First-principles data

[r²SCAN] amorphous In-Ga-Zn oxide (In:Ga:Zn = 3:2:1), Zn atom (bonded to 4 O; 3.84 Å from the defect) at an O vacancy holding one H (charge +1; as H on metal; the missing O was bonded to 2 In and 2 Ga; nearest metals Ga at 2.1 Å, In at 2.2 Å, In at 2.2 Å, Ga at 2.4 Å and In at 3.5 Å) (remark: not checked against measurements; a learned potential made the glass; without the cell's charged background, about 0.2 eV higher per unit of positive charge; with the core hole its sign may differ): initial-state ΔBE(Zn 1s) vs. the Zn mean in the defect-free film = 0.33 eV, initial-state chemical shift of the Zn 1s XPS binding energy from the same atom's defect-free value = 0.08 eV
[r²SCAN] amorphous InGaZnO4 with a low mass density of 4.75 g cm⁻³, Zn atom (bonded to 3 O and 1 H; to 4 O without the defect; 1.76 Å from the defect) at an O vacancy holding two H (charge 0; as two H on metals; the missing O was bonded to 1 In, 1 Ga and 1 Zn; nearest metals Ga at 2.0 Å, Zn at 2.2 Å, In at 2.2 Å, Ga at 3.0 Å and Zn at 3.7 Å) (remark: not checked against measurements; a learned potential made the glass; with the core hole its sign may differ): initial-state ΔBE(Zn 1s) vs. the Zn mean in the defect-free film = 0.09 eV, initial-state chemical shift of the Zn 1s XPS binding energy from the same atom's defect-free value = 0.61 eV
[r²SCAN] amorphous Ga-Zn oxide (Ga:Zn = 1:2), Zn atom (with a share of the trapped electrons; neighbours O at 1.99, 2.04 and 2.06 Å; nearest metal Ga at 2.57 Å; 1.63 Å from the defect) at an O vacancy (charge 0; the missing O was bonded to 1 Ga and 2 Zn; nearest metals Ga at 1.5 Å, Zn at 1.6 Å, Zn at 2.0 Å, Ga at 3.1 Å and Zn at 3.6 Å) (remark: not checked against measurements; a learned potential made the glass; with the core hole its sign may differ): initial-state ΔBE(Zn 1s) vs. the Zn mean in the defect-free film = 0.66 eV, initial-state chemical shift of the Zn 1s XPS binding energy from the same atom's defect-free value = 1.06 eV
[r²SCAN] amorphous oxide with a metal composition of In:Ga:Zn = 1:1:2, Zn atom (bonded to 4 O; to 3 O without the defect; 3.60 Å from the defect) at interstitial H (charge -1; as H on metal; nearest metals Ga at 1.6 Å, Zn at 2.1 Å, Zn at 3.0 Å, In at 3.2 Å and Zn at 3.3 Å) (remark: not checked against measurements; a learned potential made the glass; usually not the lowest form at this charge; includes a lasting rearrangement of the glass; without the cell's charged background, about 0.2 eV higher per unit of positive charge; with the core hole its sign may differ): initial-state ΔBE(Zn 1s) vs. the Zn mean in the defect-free film = -0.04 eV, initial-state chemical shift of the Zn 1s XPS binding energy from the same atom's defect-free value = -0.51 eV
[r²SCAN] amorphous oxide with a metal composition of In:Ga:Zn = 3:1:2, Zn atom (neighbours O at 1.89, 1.98 and 2.01 Å; H at 1.72 Å; nearest metal Ga at 3.12 Å; 1.72 Å from the defect) at an O vacancy holding two H (charge 0; as two H on metals; the missing O was bonded to 1 In, 1 Ga and 2 Zn; nearest metals Zn at 1.9 Å, Ga at 1.9 Å, Zn at 2.2 Å, In at 2.8 Å and Ga at 3.4 Å) (remark: not checked against measurements; a learned potential made the glass; with the core hole its sign may differ): initial-state ΔBE(Zn 1s) vs. the Zn mean in the defect-free film = 0.28 eV, initial-state chemical shift of the Zn 1s XPS binding energy from the same atom's defect-free value = 0.02 eV
[r²SCAN] amorphous In-Ga-Zn oxide (In:Ga:Zn = 1:1:4), Zn atom (bonded to 4 O; 3.42 Å from the defect) at an O vacancy holding one H (charge +1; as H on metal; the missing O was bonded to 1 Ga and 2 Zn; nearest metals Ga at 1.7 Å, Zn at 1.9 Å, Zn at 2.9 Å, Ga at 3.4 Å and Zn at 3.4 Å) (remark: not checked against measurements; a learned potential made the glass; without the cell's charged background, about 0.2 eV higher per unit of positive charge; with the core hole its sign may differ): initial-state ΔBE(Zn 1s) vs. the Zn mean in the defect-free film = 0.50 eV, initial-state chemical shift of the Zn 1s XPS binding energy from the same atom's defect-free value = -0.01 eV
[r²SCAN] amorphous oxide with a metal composition of In:Ga:Zn = 1:3:6, Zn atom (bonded to 4 O; 2.94 Å from the defect) at an O vacancy (charge +2; the missing O was bonded to 1 In and 2 Zn; nearest metals In at 2.3 Å, Zn at 2.6 Å, Zn at 2.9 Å, Zn at 2.9 Å and Zn at 3.1 Å) (remark: not checked against measurements; a learned potential made the glass; without the cell's charged background, about 0.2 eV higher per unit of positive charge; with the core hole its sign may differ): initial-state ΔBE(Zn 1s) vs. the Zn mean in the defect-free film = 0.01 eV, initial-state chemical shift of the Zn 1s XPS binding energy from the same atom's defect-free value = 0.01 eV
[r²SCAN] amorphous oxide of Ga and Zn in the atomic ratio 1:1, Zn atom (bonded to 4 O; 3.08 Å from the defect) at an O vacancy (charge +2; the missing O was bonded to 2 Ga and 1 Zn; nearest metals Ga at 1.9 Å, Ga at 2.0 Å, Zn at 2.2 Å, Zn at 3.1 Å and Ga at 3.2 Å) (remark: not checked against measurements; a learned potential made the glass; without the cell's charged background, about 0.2 eV higher per unit of positive charge; with the core hole its sign may differ): initial-state ΔBE(Zn 1s) vs. the Zn mean in the defect-free film = 0.08 eV, initial-state chemical shift of the Zn 1s XPS binding energy from the same atom's defect-free value = 0.43 eV
[r²SCAN] amorphous oxide of In and Zn in the atomic ratio 1:1, Zn atom (bonded to 4 O; 3.93 Å from the defect) at an O vacancy holding two H (charge +2; as one H on metal and a hydroxyl; the missing O was bonded to 4 In; nearest metals In at 1.9 Å, In at 2.2 Å, In at 2.3 Å, In at 2.3 Å and Zn at 3.5 Å) (remark: not checked against measurements; a learned potential made the glass; without the cell's charged background, about 0.2 eV higher per unit of positive charge; with the core hole its sign may differ): initial-state ΔBE(Zn 1s) vs. the Zn mean in the defect-free film = -0.16 eV, initial-state chemical shift of the Zn 1s XPS binding energy from the same atom's defect-free value = -0.03 eV
[r²SCAN] amorphous In-Zn oxide (In:Zn = 2:1), Zn atom (bonded to 4 O; 2.60 Å from the defect) at interstitial H (charge -1; as a hydroxyl; nearest metals Zn at 2.6 Å, In at 2.7 Å, In at 2.8 Å, Zn at 2.9 Å and In at 3.1 Å) (remark: not checked against measurements; a learned potential made the glass; it may ionize in a larger cell; metals trap two of the electrons, and in HSE06 such forms are almost never as stable as charge +1; without the cell's charged background, about 0.2 eV higher per unit of positive charge; with the core hole its sign may differ): initial-state ΔBE(Zn 1s) vs. the Zn mean in the defect-free film = 0.40 eV, initial-state chemical shift of the Zn 1s XPS binding energy from the same atom's defect-free value = 0.23 eV
[r²SCAN] amorphous oxide with a metal composition of In:Ga:Zn = 2:1:3, Zn atom (bonded to 4 O; 2.31 Å from the defect) at interstitial H (charge -1; as H on metal; nearest metals Zn at 1.6 Å, Zn at 1.9 Å, Zn at 2.1 Å, Zn at 2.3 Å and Zn at 3.0 Å) (remark: not checked against measurements; a learned potential made the glass; usually not the lowest form at this charge; without the cell's charged background, about 0.2 eV higher per unit of positive charge; with the core hole its sign may differ): initial-state ΔBE(Zn 1s) vs. the Zn mean in the defect-free film = 0.28 eV, initial-state chemical shift of the Zn 1s XPS binding energy from the same atom's defect-free value = -0.01 eV
[r²SCAN] amorphous oxide with a metal composition of In:Ga:Zn = 2:1:2, Zn atom (bonded to 4 O; 3.27 Å from the defect) at an O vacancy holding one H (charge -1; as H on metal; the missing O was bonded to 1 In, 1 Ga and 1 Zn; nearest metals Ga at 1.8 Å, Zn at 2.0 Å, In at 2.5 Å, Zn at 3.0 Å and Zn at 3.3 Å) (remark: not checked against measurements; a learned potential made the glass; it may ionize in a larger cell; metals trap two of the electrons, and in HSE06 such forms are almost never as stable as charge +1; includes a lasting rearrangement of the glass; without the cell's charged background, about 0.2 eV higher per unit of positive charge; with the core hole its sign may differ): initial-state ΔBE(Zn 1s) vs. the Zn mean in the defect-free film = -0.70 eV, initial-state chemical shift of the Zn 1s XPS binding energy from the same atom's defect-free value = -0.53 eV
[r²SCAN] amorphous In-Zn oxide (In:Zn = 1:3), Zn atom (bonded to 3 O and 1 H; to 4 O without the defect; 1.72 Å from the defect) at an O vacancy holding one H (charge +1; as H on metal; the missing O was bonded to 1 In and 3 Zn; nearest metals Zn at 2.0 Å, Zn at 2.0 Å, In at 2.4 Å, Zn at 2.4 Å and Zn at 3.2 Å) (remark: not checked against measurements; a learned potential made the glass; without the cell's charged background, about 0.2 eV higher per unit of positive charge; with the core hole its sign may differ): initial-state ΔBE(Zn 1s) vs. the Zn mean in the defect-free film = 0.41 eV, initial-state chemical shift of the Zn 1s XPS binding energy from the same atom's defect-free value = 0.56 eV
[r²SCAN] amorphous oxide with a metal composition of In:Ga:Zn = 4:2:3, Zn atom (bonded to 4 O; 2.01 Å from the defect) at an O vacancy holding one H (charge +1; as H on metal; the missing O was bonded to 1 In, 1 Ga and 1 Zn; nearest metals Ga at 2.0 Å, Zn at 2.0 Å, In at 2.2 Å, In at 3.2 Å and In at 3.3 Å) (remark: not checked against measurements; a learned potential made the glass; includes a lasting rearrangement of the glass; without the cell's charged background, about 0.2 eV higher per unit of positive charge; with the core hole its sign may differ): initial-state ΔBE(Zn 1s) vs. the Zn mean in the defect-free film = 0.36 eV, initial-state chemical shift of the Zn 1s XPS binding energy from the same atom's defect-free value = 0.40 eV
[r²SCAN] amorphous oxide with a metal composition of In:Ga:Zn = 2:1:1, Zn atom (bonded to 4 O; 3.34 Å from the defect) at an O vacancy holding two H (charge 0; as two H on metals; the missing O was bonded to 2 In and 2 Zn; nearest metals Zn at 2.0 Å, In at 2.1 Å, In at 2.2 Å, Zn at 2.5 Å and Zn at 3.4 Å) (remark: not checked against measurements; a learned potential made the glass; with the core hole its sign may differ): initial-state ΔBE(Zn 1s) vs. the Zn mean in the defect-free film = 0.38 eV, initial-state chemical shift of the Zn 1s XPS binding energy from the same atom's defect-free value = 0.20 eV
[r²SCAN] amorphous oxide of In and Zn in the atomic ratio 1:5, Zn atom (bonded to 4 O; 3.32 Å from the defect) at an O vacancy holding one H (charge +1; as H on metal; the missing O was bonded to 1 In and 4 Zn; nearest metals Zn at 1.8 Å, Zn at 2.2 Å, In at 2.2 Å, Zn at 2.6 Å and Zn at 2.7 Å) (remark: not checked against measurements; a learned potential made the glass; without the cell's charged background, about 0.2 eV higher per unit of positive charge; with the core hole its sign may differ): initial-state ΔBE(Zn 1s) vs. the Zn mean in the defect-free film = -0.10 eV, initial-state chemical shift of the Zn 1s XPS binding energy from the same atom's defect-free value = -0.12 eV